Computed values

## m-hafnium dioxide, substitutional Zr impurity at the Hf site, charge -1, spin 1/2, about C1 symmetry, nucleus: Hf with 7 O at 2.05 to 2.25 Å, 3.57 Å from the atom with the most spin
PBEsol on HSE06 geometries results
remark: hardly checked against measurements for such a metal; the orbital term is left out, and may be large; the isotropic part lacks core polarization
isotropic ¹⁷⁷Hf hyperfine coupling a: 6.25 MHz
axial ¹⁷⁷Hf hyperfine coupling b (A∥ = a + 2b): 0.33 MHz